Simulation summary

AM05 gives BiMn2Rh2Sb (P-4m2, #115) (remark: doubtful: it includes the strain energy of another functional's geometry) an enthalpy of mixing ΔH_mix from the F-43m end members MnRhSb and MnRhBi of 2.280 meV atom⁻¹. mBEEF predicts that Mn4Rh4BiSb3 (P-43m) (remark: doubtful: it includes the strain energy of another functional's geometry) has an enthalpy of mixing ΔH_mix from the F-43m end members MnRhSb and MnRhBi of 1.048 meV atom⁻¹.